Simulation summary

tetragonal NbAl₃ (I4/mmm), vacancy-mediated silver diffusion, substitutional on the Al site, paired with V_Al; optB86b-vdW on r2SCAN geometries (remark: not checked against measurements; activation energies built on it missed their lab check); in-plane migration barrier, (001) plane: 1.40 eV; upper bound on the 3D migration barrier: 1.54 eV; maximum saddle-point energy of the dopant-moving jumps, with the lowest dopant–vacancy pair as zero: 1.41 eV
interstitial oxygen in amorphous indium gallium zinc oxide (In:Ga:Zn = 3:2:1), site hosting a peroxide anion at net defect charge 0, cation–O distances 1.88 Å (Ga) and 2.26 Å (In) for one atom, 2.10 and 2.24 Å (both In) for the other, electron chemical potential at the CBM, ½O₂ reference state; r²SCAN (remark: a learned potential made the glass; not checked against measurements, and a related check on crystals missed; one site in one model); formation energy at charge 0: 0.68 eV; formation energy at charge -2: -0.87 eV
protonolysis reaction SiF₄(g) + CH₃CH₂OH(g) → SiF₃OCH₂CH₃(g) + HF(g); transition-state theory with Eckart tunneling on ωB97M-V//ωB97X-D3(BJ) (remark: this method missed its lab check on rates); log10 of the high-pressure-limit rate constant (cm³ molecule⁻¹ s⁻¹) at 100 °C: -24.1; log10 of the high-pressure-limit rate constant (cm³ molecule⁻¹ s⁻¹) at 200 °C: -22.1; log10 of the high-pressure-limit rate constant (cm³ molecule⁻¹ s⁻¹) at 300 °C: -20.7; log10 of the high-pressure-limit rate constant (cm³ molecule⁻¹ s⁻¹) at 400 °C: -19.7
clean Ru(0001), band of the bend of CH bonded to two C and N (the higher in wavenumber of 2 such; 2 modes per cell) at the reacting site after the step SiH3(NiPr2) → SiH3* + NiPr2*, cell area 1.0 nm²; PBEsol (remark: such values missed their lab check in r2SCAN+rVV10; the product may have lower forms); intensity-weighted average harmonic wavenumber: 1264 cm^-1
a-WO₃, reaction W-O + HF → W-F + H-O of one molecule with one W-O bond, at one 1.71 Å bond picked for a low transition state, with the attacked W bonded to 5 O, and the leaving O to 1 W; r2SCAN on r2SCAN+rVV10 geometries (remark: barely checked against measurements; a learned potential made the glass; its cells are open ones, with large voids; probably about 0.2 eV too low, to judge by coupled cluster on molecules; the search is unsure in glasses with a metal; the attacked bond doesn't fully break; a higher saddle may lie on the way); energy of the transition state with respect to the separated reactants (free molecule and glass): -0.39 eV; transition-state energy above the molecule's lowest state beside the bond: 0.06 eV
gas-phase dissociative ionization e⁻ + LaCl2(OiPr) → LaCl2⁺ + OiPr + 2 e⁻; CCSD(T)//ωB97X-D3(BJ) (remark: not checked against measurements); thermodynamic energy threshold E_thr at 0 K: 11.11 eV
HCOOH* → HCO* + OH* on CH₂CHCHCH₂/Mo(110) (CH₂CHCHCH₂ precoverage = 1.8 nm⁻²), surface cell area 1.12 nm²; harmonic transition-state theory on RPBE//rev-vdW-DF2 (remark: the layer has a lower arrangement that the search missed); log10 k_fwd (s⁻¹) at 200 °C: 11.9; log10 k_fwd (s⁻¹) at 300 °C: 12.1; log10 k_fwd (s⁻¹) at 400 °C: 12.3; log10 of the reverse rate coefficient in s⁻¹ per surface site at 300 °C, for unit coverages of the reacting species: -0.6
α-quartz SiO2 (P3221), vacancy of O next to interstitial H, net spin 1 μB at charge 0 and 0 μB at charge -1, in a metastable form at charge 0; HSE06 (remark: one charge is never the lowest (negative U); such energies were too low in their lab check); vertical photoionisation energy for electron release from charge state -1: 4.86 eV; vertical emission energy for recombination of a valence band hole with the defect in charge state -1: 2.96 eV; vertical valence-band-to-defect transition energy, initial charge 0: 7.81 eV
monoclinic Ga₂O₃, zinc–zinc complex (Zn(Ga)–Zn(Ga)), most stable geometry for each charge state; r²SCAN (remark: not checked against measurements); relaxation volume (charge state -1, electron reservoir at the VBM): 5.9 Å³; relaxation volume ΔV_rel of the -1 charge state, Fermi energy at the conduction band edge: -1.3 Å³
hydrogen-terminated Ge(001)-2×1 surface, reaction SiHCl3(g) + H* → SiHCl2* + HCl(g) (exchange with a surface group; the molecule's Si atom gives one of its own H atoms to the leaving group, and takes the surface's) at a surface Sn atom next to Ge, 2.56 nm² surface cell; transition-state theory on ωB97M-V//r2SCAN+rVV10 (remark: not checked against measurements); common logarithm of the barrier-crossing frequency per free site, in s⁻¹, from the gas at 1 Torr and 300 °C: -12.0; common logarithm of the barrier-crossing frequency per free site, in s⁻¹, from the gas at 1 Torr and 400 °C: -9.8; common logarithm of the barrier-crossing frequency per free site, in s⁻¹, from the gas at 1 Torr and 500 °C: -8.2; log10 of the rate constant in s⁻¹ from an intermediate at 300 °C: -3.9; log10 of the rate constant in s⁻¹ from an intermediate at 400 °C: -1.4; log10 of the rate constant in s⁻¹ from an intermediate at 500 °C: 0.4
solid Cr(C13H15)2 (C13H15 has SMILES CC(C)(C)[c-]1ccc2ccccc21), molecular solid, space group: P21/c, formula units per primitive cell: 2; PBE0-D4//rev-vdW-DF2 (remark: the same calculation in rev-vdW-DF2 missed its lab check on differences between like compounds); energy of sublimation in the static-lattice approximation: 125.9 kJ/mol; Δ_subH at 298 K: 121.9 kJ/mol; ΔE_disp (D4 part of the static sublimation energy): 141.7 kJ/mol
HfZrO₄ (Pc), substitutional tantalum on the hafnium site, polar orthorhombic phase, Hf and Zr in alternate (001) planes, charge -1, spin 1, about C1 symmetry, nucleus: Hf with 7 O at 2.05 to 2.22 Å, 3.48 Å from the atom with the most spin; HSE06; net spin within the atom's Voronoi cell: 0.010 electrons; net s-electron spin within the atom's projector augmented-wave sphere: 0.001 electrons; integrated d spin density inside the atomic PAW sphere: 0.009 electrons
amorphous In-Zn oxide (In:Zn = 1:2), O atom (bonded to 4 Zn; 3.10 Å from the defect) at interstitial H (charge -1; as a hydroxyl; nearest metals Zn at 2.3 Å, In at 2.4 Å, Zn at 2.5 Å, Zn at 2.6 Å and In at 3.1 Å); HSE06 on r2SCAN geometries (remark: such values missed their lab check; a learned potential made the glass; it may ionize in a larger cell; metals trap two of the electrons, and in HSE06 such forms are almost never as stable as charge +1; includes a lasting rearrangement of the glass); ¹⁷O quadrupole coupling constant (C_Q): -2.71 MHz
exit-channel complex of the gas-phase IrCl₃ + SiH₂Cl₂ → Ir(SiHCl₂)Cl₂ + HCl silylation, triplet multiplicity; ωB97X-D3(BJ); S_rel (298 K, 1 bar, separated reactants as zero): -152.8 J/(mol K); Σq_Hirshfeld (atoms of reactant 1): -0.12 e; integrated spin density on the atoms of reactant 1: 2.00
cubic InP (F4̄3m), carbon interstitial defect, uncharged, 2 unpaired e⁻; PBEsol (partly with r2SCAN force constants) + T-matrix and Boltzmann transport (remark: the same calculation in r2SCAN missed its lab check; leaves out scattering by the defect's spin or reorientation); concentration of defects at which the phonon thermal conductivity at 300 K falls by 10%: 1.7e+18 cm⁻³; concentration of defects at which the phonon thermal conductivity at 300 K falls by 50%: 3.9e+19 cm⁻³
vapor-phase conversion of RuF₅ and GeH₄ into RuHF₄ and GeH₃F by exchange of ligands; ωB97X-D3(BJ); internuclear separation of the reacting Ru–F bond in the first reactant: 1.83 Å; BO_Mayer(Ru–F) of the reacting bond in reactant 1: 0.89; q(Ru) (Hirshfeld, reactant 1): 1.02 e; length of the reacting Ge–H bond in the second reactant: 1.53 Å; BO_Mayer(Ge–H) of the reacting bond in reactant 2: 0.96; q(Ge) (Hirshfeld, second reactant): 0.24 e
amorphous InGaZnO₄ surface with 6.9 OH groups per nm², band of the Ga-O stretch of O bonded to Al, Ga and In (mixed with the Al-O stretch of O bonded to Al, Ga and In; skeletal bend at In bonded to five O; one mode per cell) at the reacting site before the step O-H* + O-AlMe2* → (O)2AlMe* + CH4 (earlier: AlMe3 monomer binds at O-H and loses Me as CH4), cell area 1.2 nm²; PBEsol (remark: not checked against measurements; one small patch, and a learned potential made the glass); per-cell infrared absorption intensity for light polarized normal to the surface: 30 km/mol
wurtzite ZnO (P63mc), S on O's site next to a vacancy of Zn, charge +1, spin 1/2, about C1 symmetry, nucleus: S with 1 O at 1.63 Å and 2 Zn at 2.42 to 2.69 Å, part of the defect and with the most spin; DD-PBE0 on HSE06 geometries; ³³S quadrupolar coupling constant CQ: 45.1 MHz; net spin within the atom's Voronoi cell: 0.463 electrons
bare CoSi2(111), ending in a Si-Co-Si trilayer, C atom (in CH3; bonded to 3 H, and to Si and Co of the surface) of reacted InMe3 (split into CH3In (on Co and Si), CH3 (on Co and Si) and CH3 (on Si)), coverage 0.91 per nm²; r2SCAN+rVV10 (remark: other products may be lower); minimum C–H bond length: 1.09 Å; d_max(C–H): 1.15 Å; d(C–Si_surf): 1.89 Å; d(C–Co_surf): 2.30 Å; perpendicular height above the outermost heavy atom of the adsorbate-free substrate: 1.5 Å
amorphous InGaZnO_x (In/Ga/Zn molar ratio 1/4/1), random atom, pristine; HSE06 ΔSCF on r2SCAN geometries (remark: not checked against measurements; a learned potential made the glass); average Zn 2p binding energy shift of the 9 Zn atoms coordinated by 4 O, with respect to the Zn average in the defect-free film: 0.02 eV; average Zn 2p binding energy shift of the 7 Zn atoms coordinated by 5 O, with respect to the Zn average in the defect-free film: -0.11 eV
monoclinic HfO₂, yttrium–copper complex (Y(Hf)–Cuᵢ), charge 0, atom: Y with 7 O at 2.17 to 2.33 Å, part of the defect; HSE06 ΔSCF on r2SCAN geometries (remark: such values missed their lab check, which had only other elements); Y 3d XPS chemical shift vs. Y on the Hf site (q = -1): 0.37 eV
gas-phase ion-pair formation e⁻ + VEt4 → VEt3⁺ (rearranged) + C2H5⁻ + e⁻; ωB97M-V//ωB97X-D3(BJ) (remark: not checked against measurements); thermodynamic energy threshold E_thr at 0 K: 8.50 eV
antipolar orthorhombic (Pbca) Hf0.5Zr0.5O2 with S on 6.25% of the anion sites, fully relaxed, single Hf₁₆Zr₁₆O₆₀S₄ SQS; PBEsol (remark: not checked against measurements); pseudocubic lattice parameter, shortest axis: 5.071 Å; intermediate edge length of the pseudocubic cell: 5.097 Å; longest edge of the pseudocubic cell: 5.306 Å
reaction Ir(EtCp)(CO)2* → Ir(cyclo[C(CHCH3)CHCHCHCH])(CO)2* + H* on Ir(111) precovered with 5.6 CO per nm², surface cell area 1.61 nm²; rev-vdW-DF2 (remark: this method missed its lab check on clean surfaces' barriers; it binds differently on the clean surface); transition-state destabilization relative to the clean surface, both energies referenced to the gas (positive = less stable): 1.14 eV
zinc-blende ZnTe, phosphorus–hydrogen complex (P(Te)–Hᵢ), charge 0, C3v symmetry, local vibrational mode: the 3rd highest of 7 found about its light atoms, 2-fold degenerate; r²SCAN (remark: the defect has a further local mode, which wasn't calculated); kinetic energy distribution (KED) fraction for the P atom in the defect: 0.73; squared amplitude of the normalized mass-weighted eigenvector on a Zn atom 2.35 Å from the defect P, largest of 3 such values: 0.07; kinetic energy fraction of the mode localized on the 2nd largest contributor of the 3 Zn neighbors at 2.35 Å from the defect P: 0.07; kinetic energy distribution (KED) fraction for the H atom in the defect: 0.07; 3rd highest kinetic energy distribution (KED) fraction among the 3 zinc atoms 2.35 Å from the defect's phosphorus: 0.07
gaseous SeH(NHtBu)⁺, doublet, cation of: (tert-butylamido)hydridoselenium; ωB97X-D3(BJ) (remark: the ion is at best metastable); Se partial atomic charge (Hirshfeld): 0.43 e; Hirshfeld charge q of the H atom bonded only to the central Se: 0.10 e; summed Hirshfeld atomic charges of the tert-butylamido ligand: 0.46 e; net Hirshfeld spin population at the Se site: 0.46; integrated spin density on the monoatomic H ligand of the central Se (Hirshfeld partitioning): 0.01; Hirshfeld α−β population summed over the NHtBu ligand: 0.53
clean Rh(111), ordered monolayer of the phosphonic acid C12H11O3P (R-PO(OH)2 → RPO3H* + ½ H2, R = biphenyl-4-yl), 4.6 molecules per square nanometre, with 2 in the computational cell; optB88-vdW on rev-vdW-DF2 geometries (remark: this kind of calculation missed its lab check; such changes were mostly too negative; noisy by about 0.05 eV); change in work function after coating (Δφ): -2.14 eV
amorphous InGaZnO_x (In/Ga/Zn molar ratio 5/1/6), O atom (neighbours Zn at 1.93 Å (which has 4 O), Zn at 2.10 Å (4 O), In at 2.13 Å (5 O), In at 2.42 Å (4 O); 3.05 Å from the defect) at an O vacancy with one H 2.5 Å away (charge -1; as H on metal; the missing O was bonded to 2 In and 2 Zn; the metals nearest to the vacant site are In at 1.6 Å, In at 1.9 Å, In at 2.5 Å, Zn at 2.5 Å and Zn at 2.8 Å); r²SCAN (remark: not checked against measurements; a learned potential made the glass; it may ionize in a larger cell; metals trap two of the electrons, and in HSE06 such forms are almost never as stable as charge +1; includes a lasting rearrangement of the glass; without the cell's charged background, about 0.2 eV higher per unit of positive charge; with the core hole its sign may differ); ΔEB(O 1s, initial state) with respect to the pristine-film O average: -0.22 eV; initial-state oxygen 1s core-electron binding energy minus that of the same atom without the defect: -0.64 eV
m-ZrO₂, substitutional nitrogen on the oxygen site, 3-coordinate O site, mean O–Zr bond length 2.09 Å, spin-only moments 1 μB (charge +2) and 0 μB (charge +1), charge +1 in a higher-lying local minimum; HISS (remark: it has rearranged away from the named sites; one charge is never the lowest (negative U); such barriers missed their lab check, and real ones can be far lower); classical electron-capture energy barrier from the crossing of the configuration-coordinate curves, initial charge +2: 1.85 eV; Marcus barrier height for electron trapping at the defect with charge +2: 0.45 eV
reaction MoBr₄* + SiH₃* → MoBr₃* + SiH₃Br* on Si-terminated hexagonal MoSi₂(101̄1); optB88-vdW//rev-vdW-DF2 (remark: the same calculation in rev-vdW-DF2 missed its lab check; the surface itself rearranges; the path's real top is probably higher; only an estimate, as no saddle converged; further bonds break past the saddle); ΔE‡ from the separately adsorbed reactants: 0.70 eV
wurtzite AlN (P63mc), Ge on Al's site next to Mg on Al's site, charge -1, spin 1/2, about C1 symmetry, nucleus: N with 3 Al at 1.87 to 1.89 Å and 1 Ge at 2.00 Å, 2.0 Å from the atom with the most spin; r2SCAN on HSE06 geometries (remark: this charge is never the stable one; in a test radical the isotropic part was over 25% off the all-electron value); ¹⁴N isotropic hyperfine coupling constant: 73.0 MHz; dipolar hyperfine coupling T of ¹⁴N (A∥ = A_iso + 2T): 5.41 MHz
adlayer of atomic Cu on Al/Cu-terminated η2-CuAl(001) (axes b < c < a), surface cell area 1.23 nm²; r2SCAN+rVV10//rev-vdW-DF2 (remark: not checked against measurements; lies above a mixture of thinner and denser layers in rev-vdW-DF2); E_f per adsorbate at 2.4 nm⁻² (average, referenced to bulk Cu): 0.27 eV; E_f per adsorbate at 4.1 nm⁻² (average, referenced to bulk Cu): 0.20 eV; E_f per adsorbate at 10.6 nm⁻² (average, referenced to bulk Cu): 0.15 eV; E_f per adsorbate at 12.2 nm⁻² (average, referenced to bulk Cu): 0.16 eV; E_f per adsorbate at 14.6 nm⁻² (average, referenced to bulk Cu): 0.16 eV; E_f per adsorbate at 16.2 nm⁻² (average, referenced to bulk Cu): 0.17 eV